Calculated properties

Crystal	Space group	Theory	Remark	Bulk resistivity at room temperature [μΩ·cm]
HfTiNi<sub>6</sub>	No. 187	DFT (r2SCAN)	doubtful	22.2
CaCdAl<sub>4</sub>	No. 216	DFT (r2SCAN)	doubtful: two programs disagree under PBEsol	23.7